Computed values

* Zr3TaCo8(0001) slab in R3m, no. 160: r2SCAN meta-GGA E_surf 2.41 J m-2